Within GGA-PBEsol, In$_2$BP$_3$ (I$\bar{4}$m2, #119) is found to have an arithmetic mean of the Voigt and Reuss shear moduli of 40.12 GPa, a VRH-averaged elastic modulus E of 104.1 GPa, a C$_{11}$ of 141.7 GPa, a C$_{12}$ of 39.40 GPa and a C$_{13}$ of 65.24 GPa.
Within r²SCAN, Mo2RhIr (Pmmm) is found to have an electronic density of states near the Fermi level (within about 0.2 eV) of 0.467 states/eV per atom and a mean carrier speed at the Fermi energy of 6.332 10⁵ m/s.